DFT results

crystal; symmetry; method; result
ZrIn2; No. 65; PBEsol; resistivity at 300 K of a square wire 8 nm wide 37.5 μΩ cm
LaZn2Al2; No. 139; PBEsol; resistivity at 300 K of a square wire 8 nm wide 32.4 μΩ cm
Ni3Pd3Si2P; P-62m; PBEsol; resistivity at 300 K of a square wire 8 nm wide 31.7 μΩ cm
Ni2ZrSb; No. 194; PBEsol; resistivity at 300 K of a square wire 8 nm wide 55.8 μΩ cm
KGa2Al2; No. 139; PBEsol; resistivity at 300 K of a square wire 8 nm wide 26.1 μΩ cm
rock salt TiC; -; PBEsol; resistivity at 300 K of a square wire 8 nm wide 35.2 μΩ cm
ThB6; No. 221; PBEsol; resistivity at 300 K of a square wire 8 nm wide 19.2 μΩ cm
Ca2MgPt2; No. 71; PBEsol; resistivity at 300 K of a square wire 8 nm wide 18.5 μΩ cm
Ac2Ni2Br; No. 187; PBEsol; resistivity at 300 K of a square wire 8 nm wide 64.8 μΩ cm
Ba3Rh4Ge4; I-43m; PBEsol; resistivity at 300 K of a square wire 8 nm wide 116.3 μΩ cm
Ni2SbTe; P-6m2; PBEsol; resistivity at 300 K of a square wire 8 nm wide 25.0 μΩ cm
Li4ZnGaAl2; P-4m2; PBEsol; resistivity at 300 K of a square wire 8 nm wide 24.8 μΩ cm
B2 PdIn; -; PBEsol; resistivity at 300 K of a square wire 8 nm wide 23.9 μΩ cm
YRu2Si2; I4/mmm; PBEsol; resistivity at 300 K of a square wire 8 nm wide 20.6 μΩ cm
TaPt; P4/mmm; PBEsol; resistivity at 300 K of a square wire 8 nm wide 15.8 μΩ cm
HfZr2N3; No. 166; PBEsol; resistivity at 300 K of a square wire 8 nm wide 20.4 μΩ cm
ScHfZr2; P-6m2; PBEsol; resistivity at 300 K of a square wire 8 nm wide 77.1 μΩ cm
HfAu; No. 129; PBEsol; resistivity at 300 K of a square wire 8 nm wide 27.7 μΩ cm
L12 YAl3; No. 221; PBEsol; resistivity at 300 K of a square wire 8 nm wide 29.0 μΩ cm
Sc2CCl; P63/mmc; PBEsol; resistivity at 300 K of a square wire 8 nm wide 28.6 μΩ cm
fluorite-type ScH2; No. 225; PBEsol; "resistivity at 300 K of a square wire 8 nm wide 20.0 μΩ cm; product of density and phonon-limited resistivity at 300 K 32.0 μΩ cm g/cm³"
TiBH; R-3m; PBEsol; resistivity at 300 K of a square wire 8 nm wide 28.4 μΩ cm
BaRh2P2; No. 139; PBEsol; resistivity at 300 K of a square wire 8 nm wide 41.8 μΩ cm
Li5BCH2; No. 187; PBEsol; resistivity at 300 K of a square wire 8 nm wide 25.5 μΩ cm
LiPdH2; No. 123; PBEsol; resistivity at 300 K of a square wire 8 nm wide 11.8 μΩ cm
CaCeSi4; No. 191; PBEsol; resistivity at 300 K of a square wire 8 nm wide 35.8 μΩ cm
NaSrCu2P2; No. 164; PBEsol; resistivity at 300 K of a square wire 8 nm wide 19.5 μΩ cm
TcRhGa2; No. 225; PBEsol; resistivity at 300 K of a square wire 8 nm wide 30.5 μΩ cm
BaPt2Zn3In6; P6/mmm; PBEsol; resistivity at 300 K of a square wire 8 nm wide 40.7 μΩ cm
Li3IrPd2; No. 187; PBEsol; resistivity at 300 K of a square wire 8 nm wide 8.1 μΩ cm
CoCu2Be2; I4/mmm; PBEsol; resistivity at 300 K of a square wire 8 nm wide 16.5 μΩ cm
SrHf3P4; No. 166; PBEsol; resistivity at 300 K of a square wire 8 nm wide 60.0 μΩ cm